Calculated properties

Task: estimate the HSE06 on r²SCAN+rVV10 geometries result for cation-codoped polar orthorhombic HfO₂ containing Y (12.5% of cation sites) and Mo (6.25% of cation sites) (stress-free, one quasi-random Hf26Y4Mo2O64 cell, uniform polarization reversal through the tetragonal structure).
Answer: theoretical VBM–CBM gap (at the transition state) 3.21 eV

Task: estimate the r²SCAN+rVV10 result for an O atom (in C6MoO6; bonded to C, and to 3 Ta of the surface; one of 2 alike) of reacted Mo(CO)6 (split into C5MoO5 (on Ta) and CO (on Ta)) on bare θ-TaN(0001), ending in Ta (coverage 1.12 per nm²) (remark: the surface is metastable, as it has a lower form; other products may be lower).
Answer: interatomic distance between bonded O and C atoms 1.45 Å, shortest adsorbate–surface O–Ta distance 2.15 Å, maximum O–Ta bond distance to the substrate 2.31 Å and z − z(top heavy atom of the adsorbate-free surface) 1.4 Å

Task: estimate the r2SCAN result for a Si dangling bond (backed by three O) with added SH near the interface of SiO2 on Si0.75Ge0.25(110) strained to Si (4.3 Å into the amorphous SiO2 from interface 2) (remark: one site in one model; the site was built around H, so may be tight; a lower structure may be missing; not checked against measurements).
Answer: binding energy (positive if bound) relative to a free SH radical, charge 0 before and after 3.76 eV, energy released on binding a free SH radical, E_F at the VBM of Si₀.₇₅Ge₀.₂₅ 3.47 eV, ΔE_b (positive if bound) vs. free •SH, E_F = (E_VBM + E_CBM)/2 of Si₀.₇₅Ge₀.₂₅ 3.74 eV and SH dissociation energy to the free SH radical, Fermi level at the conduction-band edge of Si₀.₇₅Ge₀.₂₅ 3.76 eV

Task: estimate the r²SCAN on HSE06 geometries result for the S-vacancy pair (S_N–V_B) in zincblende boron nitride (charge -1, spin 1/2, about C3v symmetry, nucleus: N with 4 B at 1.57 Å, 2.87 Å from the atom with the most spin, mean of 3 alike) (remark: in a test radical the isotropic part was over 25% off the all-electron value).
Answer: isotropic ¹⁴N hfcc 4.61 MHz and ¹⁴N anisotropic hyperfine constant b (A∥ = a + 2b) 1.15 MHz